Task: estimate the r²SCAN result for MnRhPtZn (F-43m).
Answer: elastic shear modulus 68.9 GPa and Young's modulus E 184 GPa